At the r²SCAN+rVV10 with HSE06 band edges level, P-3m1 BaMg2Bi2(0001) on R3m MoS2(0001) shows a valence offset (film less substrate) of 1.61 eV and a conduction offset (film less substrate) of 0.766 eV.
According to r²SCAN+rVV10 with HSE06 band edges, TlSe(100)/CaAgP(10-10) has a valence offset (film less substrate) of -0.691 eV and a conduction offset (film less substrate) of -0.310 eV.
According to r²SCAN+rVV10 with HSE06 band edges, K2PtCl4(111)/Si(100) has a valence offset (film less substrate) of -2.16 eV and a conduction offset (film less substrate) of -0.205 eV.
At the r²SCAN+rVV10 with HSE06 band edges level, CdBr2(0001)/AuBr(001) shows a valence offset (film less substrate) of -2.13 eV and a conduction offset (film less substrate) of -0.750 eV.
At the r²SCAN+rVV10 with HSE06 band edges level, BiI3(01-12)/InP(111)B shows a valence offset (film less substrate) of -0.985 eV and a conduction offset (film less substrate) of -0.366 eV.
According to r²SCAN+rVV10 with HSE06 band edges, Ba2ZrO4(001)/CdSnAs2(110), coincidence cell 2 has a valence offset (film less substrate) of -1.59 eV and a conduction offset (film less substrate) of 2.83 eV.
At the r²SCAN+rVV10 with HSE06 band edges level, NiF2(110)/MgF2(110) shows a valence offset (film less substrate) of 2.12 eV and a conduction offset (film less substrate) of -1.53 eV.
At the r²SCAN+rVV10 with HSE06 band edges level, Sr3V2O8(01-12)/PrN(100) (remark: 4f levels left out) shows a valence offset (film less substrate) of -4.11 eV and a conduction offset (film less substrate) of 0.708 eV.
According to r²SCAN+rVV10 with HSE06 band edges, RbHoSe2(10-14)/Cu2O(110) (remark: 4f levels left out) has a valence offset (film less substrate) of -0.358 eV and a conduction offset (film less substrate) of 0.254 eV.
According to r²SCAN+rVV10 with HSE06 band edges, Ba3TiS5(001)/BaSnO3(100) has a valence offset (film less substrate) of 2.69 eV and a conduction offset (film less substrate) of 2.31 eV.
According to r²SCAN+rVV10 with HSE06 band edges, BaAu2O4(112)/Ag2SiO3(001) has a valence offset (film less substrate) of -0.247 eV and a conduction offset (film less substrate) of 0.739 eV.
According to r²SCAN+rVV10 with HSE06 band edges, RbLaO2(10-14)/cubic ZrO2(110), coincidence cell 2 has a valence offset (film less substrate) of -0.427 eV and a conduction offset (film less substrate) of -0.677 eV.